{"formula": "O interstitial near the amorphous Al2O3/amorphous In3GaZn2O8 interface", "case": "2.7 Å into the amorphous In3GaZn2O8 from interface 1, bonded to 1 In + 1 O + 1 Zn at charge +1, bonded to 2 Ga + 1 In at charge -2", "xc": "TASK", "remark": "one site in one model; the glass itself may hold the carrier; the defect moves or rebonds away from this site; not converged with the cell's size; the same calculation in HSE06 missed its lab check", "trap energy ET − EV for the 0/-2 transition, with respect to the a-In3GaZn2O8 valence band [eV]": 0.33}